Compound, Case, Method, Remark, Passivation reaction energy (negative if exothermic) exchanging atoms with grey As and Si (Fermi level at mid-gap of Si0.5Ge0.5) [eV]
Si dangling bond (backed by two Si and one Ge) with As in place of the Si near the interface of SiO2 on Si0.5Ge0.5(001) strained to Si, at a depth of 0.8 Å in the Si0.5Ge0.5 from interface 2, HISS, one site in one model; not checked against measurements, -1.43